Formula	Method	Remark	ΔE of reaction with adsorbates at infinite separation [eV]
splitting of chemisorbed PH2 into adsorbed PH and a hydrogen adatom on Al-terminated RuAl(100)	optB88-vdW//rev-vdW-DF2	not checked against measurements	0.04